Computed values

Crystal & Space group & System & Functional & Remark & Result \\
\hline
N$_3$V$_2$Zr & P$\bar{3}$m1 & - & DFT (r2SCAN) & doubtful: it includes the strain energy of another functional's geometry & ΔH$_f$ -1.36 eV atom⁻¹ \\
VWN2Se2 & P4/mmm & +3% biaxial strain in the (001) plane & DFT (LDA) & - & largest on-site spin moment 0.620 μB \\